Hf4Au4InGa3 (P-43m, no. 215), external pressure of 2 GPa by DD-r2SCANH → calculated minimum vertical band gap 0.843 eV
Hf3PbO8 (Immm, no. 71), -2% equibiaxial strain in (001) by rev-vdW-DF2 → strain energy E_s 16.84 meV/atom, mean in-plane stress σ_∥ (positive = tensile) -10.97 GPa